Simulation summary

With r2SCAN molecular dynamics, we obtain for the recoil ejection of HfBr from the surface of a-HfO$_{2}$ with OH at 6.7 per nm², then bromine-substituted (Br for OH, 1.7 per nm²) (centre-of-mass kick of 16.45 eV on HfBr along the outward normal, anchored by 5 Hf-O bonds, Hf 2.58 Å under the highest atom, 1.19 nm² cell, 0 K, one trajectory, fragment defined as the kicked atoms plus attached ligands, excluding any that came off) (remark: may be off, as the trajectory didn't conserve energy well; a learned potential made the glass) a restoring force acting on the outgoing fragment, t = 14.8 fs of 5.67 eV/Å, a restoring force acting on the outgoing fragment, t = 31.3 fs of 7.36 eV/Å, a restoring force acting on the outgoing fragment, t = 50.8 fs of 6.81 eV/Å, a restoring force acting on the outgoing fragment, t = 73.3 fs of 3.58 eV/Å, a restoring force acting on the outgoing fragment, t = 101.78 fs of 1.39 eV/Å and a restoring force acting on the outgoing fragment, t = 133.28 fs of 2.00 eV/Å.